crystal	system	method	lowest zone-center optical phonon frequency (negative if imaginary) [cm-1]
Hg2CuTi-type Ti2CoSi	with the lattice vectors of Ti2CoGa	DFT-r2SCAN	190.1